Simulation summary

[r2SCAN] orthorhombic Ga5As3S3 (Pmm2): elastic modulus c44 = 28.9 GPa, elastic modulus c55 = 43.0 GPa, elastic modulus c66 = 15.2 GPa
[r2SCAN+rVV10] tetragonal SnRaK2Te4 (I-42m): calculated E_gap = 1.1 eV